DFT results

- La3PdGe3 [Imm2], (100) surface, 10.6 Å film: r2SCAN meta-GGA density of states within about 0.2 eV of the Fermi level 0.625 states/eV per atom